Compound  Case  Method  Remark  Result
Ru(10-15) slab with a HCOO adsorbate layer  1.35 nm² cell  optB88-vdW//rev-vdW-DF2  lies above a mixture of thinner and denser layers in rev-vdW-DF2  mean formation energy per adsorbate (8.1 per nm², against H2O(g), CH4(g) and H2(g)) 0.68 eV
N adatom layer on CoSi2(110) terminated by both Co and Si atoms  1.21 nm² cell  RPBE//rev-vdW-DF2  not checked against measurements; the surface itself rearranges; may be far too high, as forms that rebuild the surface were set aside  mean formation energy per adsorbate (14.0 per nm², against N2(g)) -0.02 eV; mean formation energy per adsorbate (14.8 per nm², against N2(g)) -0.01 eV
adlayer of MoCp on Si-terminated tetragonal MoSi2(112)  1.65 nm² cell  optB88-vdW//rev-vdW-DF2  not checked against measurements  mean formation energy per adsorbate (0.6 per nm², against Mo(s), CH4(g) and H2(g)) 3.46 eV; mean formation energy per adsorbate (1.2 per nm², against Mo(s), CH4(g) and H2(g)) 3.39 eV; mean formation energy per adsorbate (1.8 per nm², against Mo(s), CH4(g) and H2(g)) 3.43 eV; mean formation energy per adsorbate (2.4 per nm², against Mo(s), CH4(g) and H2(g)) 3.45 eV; mean formation energy per adsorbate (3.0 per nm², against Mo(s), CH4(g) and H2(g)) 3.69 eV; mean formation energy per adsorbate (3.6 per nm², against Mo(s), CH4(g) and H2(g)) 3.94 eV
layer of atomic titanium adsorbed on silicon-terminated C49-TiSi2(021) (cell axes ordered a < c < b)  1.36 nm² cell  r2SCAN+rVV10//rev-vdW-DF2  not checked against measurements; lies above a mixture of thinner and denser layers in rev-vdW-DF2; may include the slab's own magnetism; the program warned about an electronic state  mean formation energy per adsorbate (11.1 per nm², against Ti(s)) -0.15 eV; mean formation energy per adsorbate (12.5 per nm², against Ti(s)) -0.10 eV
Mo(110) surface with an ethylcyclopentadienyl adlayer  1.12 nm² cell  RPBE//rev-vdW-DF2  not checked against measurements  mean formation energy per adsorbate (0.9 per nm², against CH4(g) and H2(g)) 6.90 eV; mean formation energy per adsorbate (1.8 per nm², against CH4(g) and H2(g)) 7.25 eV; mean formation energy per adsorbate (2.7 per nm², against CH4(g) and H2(g)) 7.32 eV; mean formation energy per adsorbate (3.6 per nm², against CH4(g) and H2(g)) 7.83 eV
an adlayer of atomic H on Ni/Si-terminated NiSi(010) (axes b < a < c)  1.16 nm² cell  rev-vdW-DF2  not checked against measurements  mean formation energy per adsorbate (0.9 per nm², against H2(g)) -0.45 eV; mean formation energy per adsorbate (3.5 per nm², against H2(g)) -0.47 eV; mean formation energy per adsorbate (6.9 per nm², against H2(g)) -0.46 eV; mean formation energy per adsorbate (10.4 per nm², against H2(g)) -0.37 eV; mean formation energy per adsorbate (13.9 per nm², against H2(g)) -0.28 eV; mean formation energy per adsorbate (17.3 per nm², against H2(g)) -0.17 eV